Relaxed structures from a DFT study of Si3H8 adsorbed on Si-terminated CoSi2(111) precovered with 2.7 Me-amd per nm²

They can include metastable forms and reference structures, such as a clean host or a free molecule. Learned potentials proposed many of the starting structures, and made any amorphous part.

A slab (C16Co48H44N8Si99), relaxed in rev-vdW-DF2 with the first 72 atoms held:
215
Lattice="13.1029 0 0 -6.5515 11.3475 0 0 0 32.5" pbc="T T F"
Si 4.368 0 6
Si 10.919 0 6
Si 1.092 1.891 6
Si 7.643 1.891 6
Si -2.184 3.783 6
Si 4.368 3.783 6
Si 1.092 5.674 6
Si 7.643 5.674 6
Si -2.184 7.565 6
Si 4.368 7.565 6
Si -5.46 9.456 6
Si 1.092 9.456 6
Co 2.184 0 6.772
Co 8.735 0 6.772
Co -1.092 1.891 6.772
Co 5.46 1.891 6.772
Co 2.184 3.783 6.772
Co 8.735 3.783 6.772
Co -1.092 5.674 6.772
Co 5.459 5.674 6.772
Co -4.368 7.565 6.772
Co 2.184 7.565 6.772
Co -1.092 9.456 6.772
Co 5.459 9.456 6.772
Si 0 0 7.544
Si 6.551 0 7.544
Si 3.276 1.891 7.544
Si 9.827 1.891 7.544
Si 0 3.783 7.544
Si 6.551 3.783 7.544
Si -3.276 5.674 7.544
Si 3.276 5.674 7.544
Si 0 7.565 7.544
Si 6.551 7.565 7.544
Si -3.276 9.456 7.544
Si 3.276 9.456 7.544
Si 2.184 0 9.088
Si 8.735 0 9.088
Si -1.092 1.891 9.088
Si 5.46 1.891 9.088
Si 2.184 3.783 9.088
Si 8.735 3.783 9.088
Si -1.092 5.674 9.088
Si 5.459 5.674 9.088
Si -4.368 7.565 9.088
Si 2.184 7.565 9.088
Si -1.092 9.456 9.088
Si 5.459 9.456 9.088
Co 0 0 9.861
Co 6.551 0 9.861
Co 3.276 1.891 9.861
Co 9.827 1.891 9.861
Co 0 3.783 9.861
Co 6.551 3.783 9.861
Co -3.276 5.674 9.861
Co 3.276 5.674 9.861
Co 0 7.565 9.861
Co 6.551 7.565 9.861
Co -3.276 9.456 9.861
Co 3.276 9.456 9.861
Si 4.368 0 10.633
Si 10.919 0 10.633
Si 1.092 1.891 10.633
Si 7.643 1.891 10.633
Si -2.184 3.783 10.633
Si 4.368 3.783 10.633
Si 1.092 5.674 10.633
Si 7.643 5.674 10.633
Si -2.184 7.565 10.633
Si 4.368 7.565 10.633
Si -5.46 9.456 10.633
Si 1.092 9.456 10.633
Si 6.533 0.001 12.179
Si 3.284 1.907 12.169
Si 9.833 1.906 12.18
Si 0.009 3.762 12.177
Si 6.567 3.768 12.18
Si 3.257 5.678 12.175
Si 9.815 5.681 12.172
Si 0.013 7.577 12.175
Si 6.564 7.585 12.178
Si -3.26 9.434 12.174
Si 3.277 9.445 12.175
Si 6.529 11.336 12.17
Co 4.334 0.006 12.94
Co 1.111 1.849 12.948
Co -2.179 3.816 12.941
Co 4.387 3.805 12.939
Co 7.629 5.68 12.934
Co 4.379 7.556 12.937
Co 10.885 0 12.967
Co 7.658 1.864 12.96
Co 1.062 5.666 12.963
Co -2.165 7.531 12.96
Co -5.433 9.48 12.956
Co 1.1 9.48 12.962
Si -1.091 1.894 13.636
Si 2.187 3.774 13.645
Si 5.452 1.895 13.684
Si 8.727 3.79 13.694
Si 5.46 5.69 13.745
Si -4.362 7.568 13.692
Si 2.186 7.562 13.663
Si -1.095 9.457 13.654
Si 5.465 9.458 13.661
Si -1.086 5.668 13.79
Si -4.365 11.338 13.782
Si 2.179 11.334 13.805
Si 1.098 1.8 15.248
Si 7.655 1.833 15.246
Si -2.196 3.818 15.226
Si 4.382 3.841 15.221
Si 7.601 5.679 15.215
Si -2.227 11.345 15.226
Si 1.032 5.677 15.291
Si -2.127 7.504 15.264
Si 4.384 7.555 15.253
Si -5.43 9.502 15.264
Si 1.14 9.463 15.291
Si 4.296 11.324 15.293
Co 11.971 1.879 15.896
Co 2.152 3.761 15.911
Co 2.187 7.539 15.93
Co -1.07 9.456 15.918
Co 5.464 9.48 15.929
Co 5.441 1.907 15.991
Co 8.684 3.779 16.011
Co -4.351 7.563 15.991
Co 5.474 5.713 16.142
Co -1.112 5.625 16.328
Co -4.331 11.322 16.32
Co 2.166 11.335 16.354
Si 6.439 -0.001 16.566
Si 3.305 1.994 16.574
Si 9.859 1.973 16.57
Si 0.04 3.654 16.551
Si 3.246 5.669 16.649
Si 9.716 5.669 16.591
Si 6.58 7.679 16.603
Si -3.194 9.349 16.595
Si 13.058 0.023 16.706
Si 6.535 3.724 16.665
Si 0.017 7.594 16.722
Si 3.311 9.38 16.727
N 5.834 4.924 18.03
N 2.388 0.122 18.339
H 10.968 3.612 18.331
H 7.788 5.668 18.309
H -2.069 11.301 18.29
N 8.683 0.084 18.39
H 7.603 1.885 18.365
N 3.526 5.039 18.416
N -1.25 5.519 18.354
N 0.097 0.285 18.515
N -0.218 7.567 18.541
H 11.16 0.631 18.643
H 4.392 7.695 18.594
H 0.526 9.496 18.631
N 3.316 9.468 18.558
C 4.704 4.6 18.795
H 1.523 5.406 18.828
C 6.889 5.474 18.909
C -2.879 11.34 19.028
C 1.311 0.289 19.094
C 8.013 1.176 19.095
C -1.81 4.367 19.057
C -0.799 6.502 19.122
C 2.703 10.507 19.155
C 12.021 0.549 19.317
H 2.063 3.788 19.329
C 2.357 4.849 19.275
H 6.54 6.424 19.349
C 3.983 8.422 19.311
C 0.181 8.721 19.326
H -2.837 10.405 19.618
H 3.886 0.845 19.695
H 7.173 0.809 19.716
H 8.71 1.736 19.747
H -1.062 3.893 19.721
H 10.411 4.643 19.665
H 7.166 4.775 19.716
H -4.985 8.874 19.778
H 12.098 1.506 19.864
H 4.83 8.817 19.901
H -0.667 9.145 19.892
H 5.781 3.176 19.985
C 4.857 3.765 20.034
H 3.293 7.885 19.988
H 0.998 8.478 20.027
H 5.285 11.089 20.046
H 4.008 3.071 20.12
H 2.559 5.236 20.289
C 1.373 0.515 20.584
C -0.876 6.405 20.625
H 8.93 6.714 20.575
C 2.654 10.611 20.658
H 1.057 1.546 20.821
H 9.662 0.206 20.998
H 2.374 0.366 20.994
H 4.881 4.379 20.951
H -0.233 5.585 20.985
H -1.898 6.171 20.954
Si 8.389 8.044 20.992
H 1.612 10.623 21.012
H -0.554 7.327 21.117
H 3.175 9.782 21.148
H -5.872 11.192 21.113
H 5.433 6.836 21.645
H -1.953 9.552 21.845
Si 6.444 7.738 22.278
Si -3.197 9.032 22.491
H 5.79 9.061 22.53
H -3.849 10.17 23.21
H -2.8 8.014 23.512
H 6.811 7.153 23.606

A slab (C16Co48H44N8Si99), relaxed in rev-vdW-DF2 with the first 72 atoms held:
215
Lattice="13.1029 0 0 -6.5515 11.3475 0 0 0 32.5" pbc="T T F"
Si 4.368 0 6
Si 10.919 0 6
Si 1.092 1.891 6
Si 7.643 1.891 6
Si -2.184 3.783 6
Si 4.368 3.783 6
Si 1.092 5.674 6
Si 7.643 5.674 6
Si -2.184 7.565 6
Si 4.368 7.565 6
Si -5.46 9.456 6
Si 1.092 9.456 6
Co 2.184 0 6.772
Co 8.735 0 6.772
Co -1.092 1.891 6.772
Co 5.46 1.891 6.772
Co 2.184 3.783 6.772
Co 8.735 3.783 6.772
Co -1.092 5.674 6.772
Co 5.459 5.674 6.772
Co -4.368 7.565 6.772
Co 2.184 7.565 6.772
Co -1.092 9.456 6.772
Co 5.459 9.456 6.772
Si 0 0 7.544
Si 6.551 0 7.544
Si 3.276 1.891 7.544
Si 9.827 1.891 7.544
Si 0 3.783 7.544
Si 6.551 3.783 7.544
Si -3.276 5.674 7.544
Si 3.276 5.674 7.544
Si 0 7.565 7.544
Si 6.551 7.565 7.544
Si -3.276 9.456 7.544
Si 3.276 9.456 7.544
Si 2.184 0 9.088
Si 8.735 0 9.088
Si -1.092 1.891 9.088
Si 5.46 1.891 9.088
Si 2.184 3.783 9.088
Si 8.735 3.783 9.088
Si -1.092 5.674 9.088
Si 5.459 5.674 9.088
Si -4.368 7.565 9.088
Si 2.184 7.565 9.088
Si -1.092 9.456 9.088
Si 5.459 9.456 9.088
Co 0 0 9.861
Co 6.551 0 9.861
Co 3.276 1.891 9.861
Co 9.827 1.891 9.861
Co 0 3.783 9.861
Co 6.551 3.783 9.861
Co -3.276 5.674 9.861
Co 3.276 5.674 9.861
Co 0 7.565 9.861
Co 6.551 7.565 9.861
Co -3.276 9.456 9.861
Co 3.276 9.456 9.861
Si 4.368 0 10.633
Si 10.919 0 10.633
Si 1.092 1.891 10.633
Si 7.643 1.891 10.633
Si -2.184 3.783 10.633
Si 4.368 3.783 10.633
Si 1.092 5.674 10.633
Si 7.643 5.674 10.633
Si -2.184 7.565 10.633
Si 4.368 7.565 10.633
Si -5.46 9.456 10.633
Si 1.092 9.456 10.633
Si 0.016 0.017 12.176
Si 6.564 0.018 12.178
Si 3.295 1.88 12.171
Si 9.824 1.881 12.172
Si -0.032 3.784 12.172
Si 6.525 3.781 12.179
Si -3.271 5.7 12.179
Si 3.282 5.686 12.171
Si 6.564 7.54 12.178
Si 0.009 7.551 12.178
Si -3.275 9.463 12.174
Si 3.259 9.459 12.175
Co 1.112 1.93 12.944
Co 1.101 5.639 12.939
Co 4.387 7.582 12.941
Co 7.633 9.448 12.918
Co 4.382 11.337 12.936
Co 7.649 1.916 12.966
Co 4.334 3.794 12.96
Co 10.87 3.793 12.956
Co 7.656 5.639 12.964
Co -2.168 7.599 12.955
Co 1.064 9.454 12.961
Co -2.162 11.328 12.972
Si 2.184 0.005 13.64
Si -1.093 1.898 13.643
Si 2.188 7.561 13.648
Si 8.741 0.003 13.663
Si 5.455 1.9 13.672
Si -1.096 5.674 13.672
Si 5.454 5.675 13.698
Si 8.73 7.561 13.689
Si 5.468 9.464 13.735
Si 2.188 3.784 13.782
Si 8.721 3.767 13.805
Si -1.083 9.464 13.802
Si 1.156 1.928 15.248
Si 1.108 5.625 15.222
Si -2.17 7.606 15.24
Si 4.388 7.618 15.225
Si 7.624 9.438 15.195
Si 4.398 11.32 15.248
Si 7.672 1.906 15.298
Si 4.311 3.776 15.266
Si 10.837 3.756 15.255
Si 7.655 5.596 15.257
Si 1.046 9.484 15.288
Si -2.123 11.305 15.302
Co -1.066 1.889 15.907
Co 5.463 1.887 15.939
Co 2.164 7.571 15.915
Co -4.333 11.327 15.9
Co 2.209 11.339 15.931
Co -1.108 5.659 15.969
Co 5.448 5.685 16.009
Co 8.71 7.538 16.001
Co 5.5 9.48 16.129
Co 2.173 3.807 16.317
Co 8.718 3.763 16.351
Co -1.086 9.435 16.36
Si 0.072 0.087 16.552
Si -0.116 3.765 16.564
Si 6.421 3.767 16.64
Si -3.23 5.74 16.583
Si 3.318 5.78 16.589
Si 0.053 7.466 16.551
Si -3.376 9.444 16.573
Si 6.603 0.051 16.739
Si 3.299 1.844 16.701
Si 9.884 1.819 16.704
Si 6.567 7.497 16.653
Si 3.274 9.468 16.661
N 5.887 8.677 18.008
N 1.978 3.859 18.334
H 1.133 5.782 18.337
H -5.271 9.432 18.32
N 8.862 3.944 18.371
H 7.548 5.58 18.42
H -2.234 7.532 18.367
N 3.586 8.82 18.423
N -1.095 9.299 18.389
N 3.044 1.827 18.514
N 10.099 2.008 18.512
H 10.998 0.14 18.592
H -2.709 11.262 18.598
N -0.003 11.316 18.573
H 7.306 1.898 18.662
C 4.752 8.325 18.764
H 1.561 9.072 18.806
C 6.92 9.239 18.903
C 1.342 4.967 19.041
C 2.392 2.851 19.09
C 9.595 3.107 19.1
C 8.185 5.012 19.109
C -1.687 8.157 19.084
C -0.536 10.226 19.157
C 3.384 0.641 19.278
C 10.845 1.005 19.253
C 2.438 8.65 19.311
H 6.565 10.188 19.343
C 7.058 1.082 19.355
H 0.378 4.671 19.496
H 2.233 7.592 19.527
H 11.843 1.369 19.558
H 8.898 5.724 19.567
H -0.919 7.517 19.561
H 2.485 0.162 19.702
H 4.174 6.535 19.75
H 7.181 8.533 19.711
H 1.994 5.363 19.843
H 7.971 0.813 19.915
H 7.538 4.601 19.908
C 4.882 7.366 19.91
H -2.404 8.48 19.862
H 5.891 6.94 19.951
H 10.294 0.658 20.146
H 4.095 0.863 20.093
H 6.302 1.469 20.061
H 2.619 9.188 20.259
C 2.14 2.853 20.576
C 9.842 3.363 20.564
H 10.138 4.41 20.724
C -0.488 10.07 20.657
H 1.073 3.023 20.787
H 4.647 7.828 20.884
H -0.137 9.064 20.929
H 2.438 1.913 21.05
H 10.632 2.717 20.962
H 2.696 3.671 21.063
H -4.062 9.693 21.051
H -1.491 10.186 21.098
H 0.177 10.805 21.122
H 8.928 3.194 21.159
H 5.356 9.966 21.783
H 7.307 6.556 21.936
H 0.006 0.696 22.129
Si -4.634 9.495 22.417
H -3.474 6.532 22.636
Si 6.419 10.63 22.596
Si 8.305 7.194 22.844
H -3.675 10.102 23.398
H 5.978 10.643 24.023
H 7.873 6.963 24.256

A slab (C16Co48H44N8Si99), relaxed in rev-vdW-DF2 with the first 72 atoms held:
215
Lattice="13.1029 0 0 -6.5515 11.3475 0 0 0 32.5" pbc="T T F"
Si 4.368 0 6
Si 10.919 0 6
Si 1.092 1.891 6
Si 7.643 1.891 6
Si -2.184 3.783 6
Si 4.368 3.783 6
Si 1.092 5.674 6
Si 7.643 5.674 6
Si -2.184 7.565 6
Si 4.368 7.565 6
Si -5.46 9.456 6
Si 1.092 9.456 6
Co 2.184 0 6.772
Co 8.735 0 6.772
Co -1.092 1.891 6.772
Co 5.46 1.891 6.772
Co 2.184 3.783 6.772
Co 8.735 3.783 6.772
Co -1.092 5.674 6.772
Co 5.459 5.674 6.772
Co -4.368 7.565 6.772
Co 2.184 7.565 6.772
Co -1.092 9.456 6.772
Co 5.459 9.456 6.772
Si 0 0 7.544
Si 6.551 0 7.544
Si 3.276 1.891 7.544
Si 9.827 1.891 7.544
Si 0 3.783 7.544
Si 6.551 3.783 7.544
Si -3.276 5.674 7.544
Si 3.276 5.674 7.544
Si 0 7.565 7.544
Si 6.551 7.565 7.544
Si -3.276 9.456 7.544
Si 3.276 9.456 7.544
Si 2.184 0 9.088
Si 8.735 0 9.088
Si -1.092 1.891 9.088
Si 5.46 1.891 9.088
Si 2.184 3.783 9.088
Si 8.735 3.783 9.088
Si -1.092 5.674 9.088
Si 5.459 5.674 9.088
Si -4.368 7.565 9.088
Si 2.184 7.565 9.088
Si -1.092 9.456 9.088
Si 5.459 9.456 9.088
Co 0 0 9.861
Co 6.551 0 9.861
Co 3.276 1.891 9.861
Co 9.827 1.891 9.861
Co 0 3.783 9.861
Co 6.551 3.783 9.861
Co -3.276 5.674 9.861
Co 3.276 5.674 9.861
Co 0 7.565 9.861
Co 6.551 7.565 9.861
Co -3.276 9.456 9.861
Co 3.276 9.456 9.861
Si 4.368 0 10.633
Si 10.919 0 10.633
Si 1.092 1.891 10.633
Si 7.643 1.891 10.633
Si -2.184 3.783 10.633
Si 4.368 3.783 10.633
Si 1.092 5.674 10.633
Si 7.643 5.674 10.633
Si -2.184 7.565 10.633
Si 4.368 7.565 10.633
Si -5.46 9.456 10.633
Si 1.092 9.456 10.633
Si 0.02 0.015 12.178
Si 6.561 0.008 12.176
Si 3.296 1.879 12.171
Si 9.827 1.882 12.176
Si -0.019 3.785 12.17
Si 6.525 3.783 12.182
Si -3.271 5.7 12.181
Si 3.28 5.687 12.173
Si 0.01 7.55 12.181
Si 6.557 7.553 12.174
Si -3.273 9.457 12.176
Si 3.258 9.46 12.178
Co 1.116 1.929 12.948
Co 7.645 1.904 12.943
Co 10.886 3.795 12.943
Co 1.101 5.641 12.947
Co 7.645 5.659 12.942
Co 4.384 7.584 12.944
Co 7.638 9.445 12.924
Co 4.385 11.337 12.935
Co 4.331 3.793 12.964
Co -2.165 7.594 12.966
Co 1.066 9.455 12.967
Co -2.163 11.323 12.971
Si 2.184 0.001 13.645
Si -1.09 1.9 13.641
Si 8.745 0.006 13.681
Si 5.457 1.897 13.666
Si -1.093 5.671 13.691
Si 5.454 5.676 13.699
Si 2.188 7.562 13.655
Si 8.733 7.555 13.704
Si 5.471 9.465 13.738
Si 2.187 3.786 13.79
Si 8.718 3.776 13.757
Si -1.08 9.46 13.813
Si 10.847 3.776 15.23
Si 1.106 5.631 15.235
Si 7.651 5.627 15.225
Si 4.388 7.622 15.228
Si 7.635 9.423 15.203
Si 4.404 11.319 15.245
Si 1.152 1.929 15.253
Si 7.654 1.897 15.26
Si 4.311 3.771 15.272
Si -2.159 7.602 15.256
Si 1.056 9.497 15.296
Si -2.132 11.295 15.296
Co -1.069 1.892 15.905
Co 5.448 1.868 15.933
Co 2.166 7.582 15.922
Co -4.34 11.321 15.908
Co 8.776 0.008 15.961
Co -1.111 5.661 16.002
Co 5.446 5.686 16.009
Co 8.732 7.518 16.028
Co 5.508 9.479 16.132
Co 8.681 3.773 16.16
Co 2.177 3.806 16.333
Co -1.08 9.447 16.375
Si 0.065 0.089 16.554
Si 6.431 3.746 16.609
Si -0.114 3.766 16.577
Si 3.319 5.788 16.591
Si 0.057 7.469 16.576
Si -3.37 9.44 16.579
Si 6.616 0.061 16.743
Si 3.29 1.833 16.704
Si 9.853 1.872 16.661
Si -3.235 5.691 16.683
Si 6.57 7.498 16.65
Si 3.285 9.476 16.676
N 5.91 8.688 18.02
N 9.149 4.469 18.065
H 1.136 5.769 18.349
H 7.509 5.765 18.308
H -5.238 9.434 18.288
N 10.233 2.427 18.431
N 2.048 3.874 18.353
H -2.219 7.571 18.392
N 3.612 8.849 18.442
N -1.075 9.332 18.408
N 3.098 1.834 18.525
H 7.525 1.838 18.622
H -2.693 11.256 18.599
N 0.06 11.324 18.576
H 10.944 0.513 18.833
C 9.99 3.657 18.828
C 4.783 8.375 18.796
H 1.591 9.121 18.821
C 8.164 5.149 18.939
C 6.965 9.249 18.891
C 2.516 2.894 19.113
C 1.464 5.006 19.065
C -1.703 8.216 19.114
C -0.492 10.251 19.17
C 3.488 0.669 19.296
C 7.238 1.049 19.332
C 11.014 1.521 19.27
H -1.026 1.807 19.282
C 2.464 8.7 19.333
H 6.622 10.206 19.32
H 7.544 4.402 19.464
H -0.959 7.591 19.646
H 2.249 7.647 19.562
H 0.579 4.711 19.66
H 8.65 5.814 19.674
H 7.243 8.555 19.702
H 2.625 0.226 19.828
H 2.194 5.47 19.755
H -2.454 8.565 19.848
H 8.152 0.711 19.854
H 4.282 0.901 20.026
H -2.438 5.291 20.046
H 4.163 6.713 19.98
H 5.912 7.018 20.024
C 4.93 7.503 20.01
H 6.545 1.497 20.066
C 10.608 4.196 20.088
H -1.475 3.801 20.203
H 10.616 1.503 20.3
H 2.646 9.247 20.275
C 2.437 2.98 20.616
H 0.344 0.688 20.732
C -0.446 10.1 20.67
H -0.05 9.112 20.948
H 1.407 3.18 20.95
H 3.055 3.818 20.98
H 10.039 3.911 20.989
H 4.796 8.064 20.951
H 2.788 2.066 21.104
H -1.457 10.166 21.102
H 0.177 10.867 21.14
H -4.234 9.128 21.684
H 5.466 10.514 21.96
Si 0.103 0.073 22.071
Si -4.552 10.188 22.69
H -3.375 11.104 22.799
H 11.586 2.609 23.146
Si -0.361 1.781 23.609
H 0.828 2.675 23.756
H -4.764 9.54 24.02
H -0.692 1.212 24.949

A slab (C16Co48H44N8Si99), relaxed in rev-vdW-DF2 with the first 72 atoms held:
215
Lattice="13.1029 0 0 -6.5515 11.3475 0 0 0 32.5" pbc="T T F"
Si 4.368 0 6
Si 10.919 0 6
Si 1.092 1.891 6
Si 7.643 1.891 6
Si -2.184 3.783 6
Si 4.368 3.783 6
Si 1.092 5.674 6
Si 7.643 5.674 6
Si -2.184 7.565 6
Si 4.368 7.565 6
Si -5.46 9.456 6
Si 1.092 9.456 6
Co 2.184 0 6.772
Co 8.735 0 6.772
Co -1.092 1.891 6.772
Co 5.46 1.891 6.772
Co 2.184 3.783 6.772
Co 8.735 3.783 6.772
Co -1.092 5.674 6.772
Co 5.459 5.674 6.772
Co -4.368 7.565 6.772
Co 2.184 7.565 6.772
Co -1.092 9.456 6.772
Co 5.459 9.456 6.772
Si 0 0 7.544
Si 6.551 0 7.544
Si 3.276 1.891 7.544
Si 9.827 1.891 7.544
Si 0 3.783 7.544
Si 6.551 3.783 7.544
Si -3.276 5.674 7.544
Si 3.276 5.674 7.544
Si 0 7.565 7.544
Si 6.551 7.565 7.544
Si -3.276 9.456 7.544
Si 3.276 9.456 7.544
Si 2.184 0 9.088
Si 8.735 0 9.088
Si -1.092 1.891 9.088
Si 5.46 1.891 9.088
Si 2.184 3.783 9.088
Si 8.735 3.783 9.088
Si -1.092 5.674 9.088
Si 5.459 5.674 9.088
Si -4.368 7.565 9.088
Si 2.184 7.565 9.088
Si -1.092 9.456 9.088
Si 5.459 9.456 9.088
Co 0 0 9.861
Co 6.551 0 9.861
Co 3.276 1.891 9.861
Co 9.827 1.891 9.861
Co 0 3.783 9.861
Co 6.551 3.783 9.861
Co -3.276 5.674 9.861
Co 3.276 5.674 9.861
Co 0 7.565 9.861
Co 6.551 7.565 9.861
Co -3.276 9.456 9.861
Co 3.276 9.456 9.861
Si 4.368 0 10.633
Si 10.919 0 10.633
Si 1.092 1.891 10.633
Si 7.643 1.891 10.633
Si -2.184 3.783 10.633
Si 4.368 3.783 10.633
Si 1.092 5.674 10.633
Si 7.643 5.674 10.633
Si -2.184 7.565 10.633
Si 4.368 7.565 10.633
Si -5.46 9.456 10.633
Si 1.092 9.456 10.633
Si 0.016 0.018 12.175
Si 6.563 0.018 12.178
Si 3.297 1.883 12.171
Si 9.823 1.881 12.172
Si -0.033 3.783 12.171
Si 6.525 3.781 12.18
Si -3.273 5.699 12.179
Si 3.283 5.685 12.171
Si 0.008 7.549 12.178
Si 6.564 7.539 12.179
Si -3.275 9.463 12.174
Si 3.261 9.456 12.175
Co 1.113 1.932 12.945
Co 1.101 5.637 12.94
Co 4.388 7.579 12.944
Co 7.632 9.449 12.917
Co 4.382 11.336 12.935
Co 7.647 1.916 12.967
Co 4.336 3.795 12.963
Co 10.869 3.792 12.955
Co 7.654 5.638 12.965
Co -2.169 7.598 12.953
Co 1.065 9.453 12.96
Co -2.161 11.329 12.971
Si 2.184 0.005 13.637
Si -1.092 1.897 13.64
Si 2.189 7.559 13.646
Si 8.741 0.002 13.658
Si 5.455 1.901 13.68
Si -1.096 5.673 13.672
Si 5.454 5.674 13.708
Si 8.729 7.561 13.687
Si 5.466 9.463 13.734
Si 2.191 3.785 13.784
Si 8.72 3.766 13.806
Si -1.084 9.463 13.799
Si 1.16 1.931 15.249
Si 1.109 5.623 15.223
Si -2.171 7.605 15.236
Si 4.39 7.614 15.23
Si 7.621 9.437 15.193
Si 4.397 11.32 15.245
Si 7.668 1.907 15.301
Si 4.314 3.778 15.272
Si 10.837 3.754 15.253
Si 7.65 5.595 15.259
Si 1.044 9.479 15.285
Si -2.124 11.308 15.3
Co -1.065 1.89 15.903
Co 5.46 1.887 15.95
Co 2.163 7.567 15.912
Co -4.334 11.327 15.896
Co 2.208 11.336 15.923
Co -1.109 5.658 15.969
Co 5.45 5.687 16.026
Co 8.706 7.539 15.998
Co 5.5 9.482 16.128
Co 2.179 3.806 16.324
Co -1.092 9.431 16.35
Co 8.72 3.763 16.353
Si 0.07 0.088 16.542
Si -0.114 3.764 16.562
Si -3.232 5.741 16.567
Si 3.318 5.781 16.602
Si 0.054 7.465 16.553
Si -3.379 9.444 16.564
Si 6.603 0.042 16.731
Si 3.298 1.84 16.715
Si 9.881 1.813 16.695
Si 6.422 3.765 16.658
Si 6.568 7.502 16.669
Si 3.272 9.462 16.653
N 5.889 8.707 18.017
N 1.944 3.839 18.335
H 1.102 5.765 18.337
H -5.279 9.494 18.305
N 8.892 3.942 18.372
H -2.222 7.509 18.351
N 3.583 8.831 18.419
N -1.112 9.293 18.38
N 2.993 1.798 18.525
N 10.112 1.997 18.5
H 7.532 5.539 18.47
H 10.945 0.1 18.595
H 7.35 1.866 18.649
H -2.713 11.257 18.616
N 0.002 11.298 18.562
C 4.757 8.37 18.779
H 1.557 9.083 18.795
C 6.93 9.277 18.905
C 1.322 4.955 19.044
C 2.315 2.812 19.09
C 9.645 3.111 19.087
C 8.274 5.043 19.111
C -1.736 8.17 19.078
C -0.555 10.222 19.148
C 10.847 0.986 19.24
C 3.356 0.622 19.295
C 7.064 1.064 19.341
C 2.432 8.664 19.304
H 9.009 5.808 19.422
H 6.565 10.216 19.358
H 11.868 1.319 19.501
H 0.367 4.67 19.524
H 2.227 7.605 19.52
H -0.996 7.563 19.635
H 2.471 0.115 19.719
H 7.221 8.573 19.702
H 1.995 5.356 19.827
H -2.512 8.512 19.791
H 7.951 0.787 19.939
H 4.143 6.688 19.939
H 6.292 1.473 20.015
H 7.75 4.675 20.014
H 5.89 7.006 19.989
C 4.904 7.484 19.981
H 4.058 0.868 20.111
H 10.314 0.683 20.16
H 2.607 9.203 20.253
C 9.974 3.395 20.53
H 5.297 4.089 20.533
C 1.949 2.767 20.551
C -0.541 10.079 20.649
H 0.852 2.79 20.66
H 10.204 4.461 20.667
H 10.838 2.811 20.864
H 4.764 8.032 20.929
H -0.128 9.102 20.94
H 2.326 1.87 21.05
H 2.339 3.645 21.086
H -1.564 10.121 21.058
H 0.052 10.862 21.131
H 9.126 3.157 21.194
H 8.095 7.251 21.373
H 6.867 2.91 21.979
Si 5.634 3.756 21.951
H 4.52 2.954 22.544
Si 8.057 6.734 22.773
H 9.18 5.764 22.949
H 4.888 6.633 23.127
Si 6.024 5.665 23.261
H 8.273 7.882 23.706
H 6.076 5.237 24.695
